## Mo(110) with 5.4×10¹⁴ Cl/cm² on its terrace, etch step *MoCl2 + *Cl → MoCl3(g) (the Mo is an adatom, and takes Cl from the terrace), surface area of 1.12 nm² per cell
r²SCAN+rVV10 results
remark: not checked against measurements; a structure isn't fully relaxed
ΔE‡: 0.90 eV
backward barrier from the adsorbed product state: 0.13 eV

## model SiOCH: methylated a-SiO2, 2.8 Si-CH3 nm⁻², 1.4 OH nm⁻², reaction O-H* + Hf(MeCp)2Me(OMe) → O-Hf(MeCp)2Me* + MeOH (Hf(MeCp)2Me(OMe) = methoxo(methyl)bis(methylcyclopentadienyl)hafnium), A = 1.45 nm² per cell
optB88-vdW//r²SCAN+rVV10 results
remark: r2SCAN+rVV10 missed its lab check on barriers; one patch of a glass that a learned potential made; the slab may have a lower form
activation energy from the adsorbed state: 0.53 eV
energy of the transition state with respect to the separated reactants: -0.79 eV

## bare W(110), reaction Ru(chd)(CO)3 → C9H7O3Ru* + H* (by C-H scission; Ru(chd)(CO)3 = tricarbonyl(1,3-cyclohexadiene)ruthenium), 1.13 nm² cell
r²SCAN+rVV10 results
remark: this method missed its lab check on barriers
activation energy from the adsorbed state: 1.75 eV
energy of the transition state with respect to the separated reactants: -4.01 eV

## fluorinated anatase TiO2(101), with 5.2 terminal F and 5.2 bridging F per nm², etch step *TiF2 + *O + HF(g) + HF(g) → *TiF2-F + *O-H + HF(g) (HF splitting its H-F bond over TiF2 and O, with a second HF as the proton's relay), simulation cell of 1.16 nm²
r²SCAN+rVV10 results
remark: not checked against measurements
activation barrier relative to the adsorbed reactants: 1.17 eV
energy of the transition state with respect to the infinitely separated reactants: 0.44 eV
backward barrier from the surface-bound products: 0.44 eV

## OH-covered a-InGaZnO4 with 6.9 OH sites per nm², reaction O-H* + SnMe4 → O-SnMe3* + CH4 (first ligand exchange), in-plane supercell area of 1.16 nm²
HSE06-D3(BJ)//r²SCAN+rVV10 results
remark: r2SCAN+rVV10 missed its lab check on barriers; one patch of a glass that a learned potential made
energy barrier relative to the adsorbed reactants: 1.23 eV
barrier height measured from the separated reactants: 0.45 eV
backward activation energy from the adsorbed product complex: 1.83 eV
overall kinetic barrier (largest E_later − E_earlier over all pairs of states, counting desorption): 1.23 eV

## Si(111) with hydrogen termination, reaction AsH3(g) + H* → AsH2* + H2(g) (exchange with a surface group; the two bonds swap partners) at a surface Si atom, in-plane supercell area of 1.15 nm²
r²SCAN+rVV10 results
remark: not checked against measurements
energy barrier relative to the adsorbed reactants: 1.94 eV
barrier height measured from the separated reactants: 1.80 eV
backward activation energy from the adsorbed product complex: 2.27 eV
overall kinetic barrier (largest E_later − E_earlier over all pairs of states, counting desorption): 1.94 eV

## amorphous Al2O3 with 7.2 OH per 100 Å² of surface, reaction O-[C4H12NSi]* + Mo(NtBu)2(NMe2)2 → O-Mo(NtBu)2(NMe2)* + [C4H12NSi]NMe2 (Mo(NtBu)2(NMe2)2 = bis(tert-butylimido)bis(dimethylamido)molybdenum) at a full inhibitor layer of bis(dimethylamino)dimethylsilane (bound by SiMe2(NMe2)2 + H* → SiC4H12N* + C2H7N; 1.8 per nm²), A = 1.11 nm² per cell
r²SCAN+rVV10 results
remark: not checked against measurements; a higher saddle may lie on the way; an unconfirmed saddle; crowded by its periodic images; one patch of a glass that a learned potential made; the slab has a lower form
activation energy from the adsorbed state: 3.43 eV

## amorphous HfO2 with 6.7 OH per 100 Å² of surface, reaction BCl3 → BCl2* + Cl*, A = 1.19 nm² per cell
ωB97M-V//r²SCAN+rVV10 results
remark: r2SCAN+rVV10 missed its lab check on barriers; includes a surface proton's move; one patch of a glass that a learned potential made; other bonds change too
activation energy from the adsorbed state: 0.13 eV

## pristine mixed-dimer-terminated GaP(001)-2×4, reaction SiH4(g) → SiH3* + H* (dissociative adsorption; SiH3 goes to the P atom and H to the Ga atom) at the two atoms of one dimer (bare Ga and bare P), A = 2.36 nm² per surface cell
ωB97M-V//r²SCAN+rVV10 results
remark: r2SCAN+rVV10 missed its lab check on barriers
activation barrier relative to the adsorbed state: 0.81 eV
E_TS − E(separated reactants): 0.56 eV
reverse activation energy: 1.46 eV
max(E_j − E_i) over all states i and later states j of the reaction path: 0.81 eV

## Cu2O(100) with a bridging OH density of 5.6 nm⁻², as a model of the native oxide on Cu, reaction Hf(OiPr)4 → Hf(OiPr)3* + OiPr* (with further changes of bonds; Hf(OiPr)4 = tetraisopropoxohafnium), A = 1.43 nm² per cell
rev-vdW-DF2//r²SCAN+rVV10 results
remark: r2SCAN+rVV10 missed its lab check on barriers; a lower path may exist; crowded by its periodic images; includes a rearrangement of the surface
activation energy from the adsorbed state: 0.81 eV

## bare Cu(111), reaction CH3O3S* + H2O → MeSO3H + OH* at a full inhibitor layer of methanesulfonic acid (bound by MeSO3H → CH3SO3* + ½ H2; 5.4 per nm²), 1.48 nm² cell
optB88-vdW//r²SCAN+rVV10 results
remark: r2SCAN+rVV10 missed its lab check on layers' densities and losses; includes a rearrangement of the surface; other bonds change too
activation energy from the adsorbed state: 0.55 eV

## Si0.5Ge0.5(100)-(2×1), with one H on each dimer atom, reaction Si-H* + Hf(NEtMe)4 → Si-Hf(NEtMe)3* + HNEtMe (ligand exchange on a hydrogen-ended surface), 1.22 nm² cell
ωB97M-V//r²SCAN+rVV10 results
remark: not checked against measurements; a lower path may exist; one random arrangement of the alloy
activation barrier relative to the adsorbed state: 0.85 eV
E_TS − E(separated reactants): -0.16 eV
backward barrier from the adsorbed products: 0.62 eV
overall kinetic barrier for reaction and desorption (largest cumulative climb between any state and a later one): 0.85 eV